{"compound": "RbVMoO6", "space_group": "P1", "method": "HSE06", "remark": "without LO-TO splitting", "top zone-centre optical mode [1/cm]": 1018}
{"compound": "NaPt2SiP", "space_group": "I4mm", "method": "a learned potential, which relaxed it where DFT didn't", "volume after relaxation with a machine-learning potential only [Å3/atom]": 16.22, "formation energy from geometry optimization with a machine learning interatomic potential alone [eV per atom]": -0.490, "MLIP E_hull (MLIP-relaxed structure) [meV per atom]": 138}